An N atom (in C7H10NZr; bonded to 2 C and Zr, and to Zr of the surface) of the adsorbed product of the step O-Zr(C5H5)(NMe2)2* → O-Zr(C5H5)(NMeCH2)* + HNMe2 (earlier: ZrCp(NMe2)3 binds at O-H and loses NMe2 as HNMe2) on hydroxylated (-111) surface of monoclinic ZrO₂ with 4.5 bridging OH groups per nm² (adsorbate coverage of 0.75 per nm²) was studied in PBEsol ΔSCF on r²SCAN+rVV10 geometries (remark: its lab check passed, but had no case like this; the product may have lower forms), where its N 1s binding energy (referenced to the vacuum level of the adsorbate-free surface, calibrated to one measured line) equals 402.46 eV.
An N atom (in C8H20N3W; bonded to C and W; one of 2 alike) of the adsorbed product of the step N-W(NtBu)2(NMe2)* + NH3 → N-W(NtBu)2(NH2)* + HNMe2 (earlier: W(NtBu)2(NMe2)2 binds at N-H and loses NMe2 as HNMe2) on (0001) surface of β-Si₃N₄ with NH₂ and NH coverages of 6.0 and 6.0 nm⁻² (adsorbate coverage of 0.67 per nm²) was studied in r²SCAN ΔSCF on r²SCAN+rVV10 geometries (remark: its lab check passed, but had no case like this; the product may have lower forms), where its N 1s binding energy (referenced to the vacuum level of the adsorbate-free surface, calibrated to one measured line) equals 401.12 eV, its ΔBE(N 1s) vs. the substrate peak equals 0.70 eV, its initial-state component of the N 1s binding energy shift with respect to the substrate line equals 1.14 eV and its N 1s final-state shift vs. the substrate line equals -0.44 eV.
Within r²SCAN ΔSCF on r²SCAN+rVV10 geometries, an N atom (in C4H13N2OSi; bonded to 2 C and Si; one of 2 alike) of the adsorbed product of the step O-SiH(NMe2)2* + H2O2 → O-Si(NMe2)2(OH)* + H2O (earlier: SiH(NMe2)3 binds at O-H and loses NMe2 as HNMe2) on α-cristobalite SiO₂(101) surface with 4.9 single silanol groups per nm² (adsorbate coverage of 0.61 per nm²) (remark: its lab check passed, but had no case like this; the product may have lower forms) is found to have a N 1s binding energy (referenced to the vacuum level of the adsorbate-free surface, calibrated to one measured line) of 404.28 eV.